First-principles data

| Compound | Space group | Case | Theory | Remark | Result |
|---|---|---|---|---|---|
| Al₂NiRh | Fm3̄m, cubic | (110) face, 8.3 Å film | r²SCAN | - | DOS within ~0.2 eV of EF 0.401 states/eV per atom |
| ordered Ga₀.₂₅Al₀.₇₅N | P4̄m2, tetragonal | Cd substituting for Al (Cd_Al) (site 2 of 2), 1 in 24 | GGA-PBEsol | - | total spin moment ms of the cell 1 μ_B; largest atomic spin magnetic moment 0.146 μ_B |
| Nb₃Se₂ | I4/mmm, tetragonal | two-dimensional (2D) nanosheet, 1 layer | DFT-LDA | - | cleavage energy Ecl 0.23 J/m^2 |
| HfTe | - | (11-20) film, about 7 Å thick, with S for the outermost Te | rMS-RPBEl | - | DOS within ~0.2 eV of EF 0.480 states/eV per atom |
| Si₃Ge₂Sn | I4̄m2, tetragonal | - | DFT-LDA | doubtful: the gap is so narrow that the bands may be crossed or inverted | calculated minimum direct energy gap 0.147 eV |
| ZrSrTeO₆ | P312, trigonal | neutral native Zr interstitial (Zrᵢ), 27-atom cell, from the pure elements | rSCAN | doubtful: it includes the strain energy of another functional's geometry | ΔEf -3.90 eV |
| ordered Mg₀.₂₅Cd₀.₂₅Zn₀.₅S | I4̄2m, tetragonal | Hg substituting for Zn (Hg_Zn), 1 in 8 | SG4 | - | calculated largest gap near EF 1.812 eV; calculated energy gap between occupied and unoccupied states 1.812 eV |
| Zn₈Ag₂Ir | Immm, orthorhombic | - | r²SCAN | - | volume 14.9 Å³ per atom |
| MgCd2SSe2 | Immm | (001) surface, 11.7 Å film | HSEsol | - | IP 5.94 eV |
| ordered CuIn₀.₅Al₀.₅S₁.₅Te₀.₅ | P1, triclinic | - | HSE | - | volume 22.1 Å³ per atom |
| Y3ZnN | Pnma | Cu substituting for Zn, 1 in 8 | HSE | doubtful | substitution energy E_sub 0.59 eV |
| ordered Sn₀.₂₅Si₀.₇₅ | P3m1, trigonal | - | HSE | - | DOS within ~0.4 eV of EF 0.048 states/eV per atom |
| TiMn2S6 | C2/m | sheet, 1 layer | r²SCAN | - | largest atomic spin magnetic moment 3.062 μ_B |
| AlNi₃La₂Ge₄ | C222, orthorhombic | Si substituting for Ge (Si_Ge) (site 1 of 3), 1 in 12 | MACE-MPA-0 (machine-learned potential) | - | substitution energy E_sub -0.23 eV |
| FeCaBa₂O₆ | Fm3̄m, cubic | - | GGA-PBEsol | without LO-TO splitting | maximum zone-center phonon frequency (no LO-TO splitting) 700 cm⁻¹ |
| WSnS₃Se | C2/m, monoclinic | - | BEEF-vdW | - | enthalpy of formation -0.29 eV per atom |